Calculated properties

GGA-PBEsol gives tungsten diffusing through bulk molybdenum (remark: the same calculation in r2SCAN missed its lab check) a relative stability of substitutional W (energy above the lowest-energy W state there) of 0.00 eV and an energy of substitutional W paired with an Mo-site vacancy, relative to the lowest-energy W state there of 2.98 eV.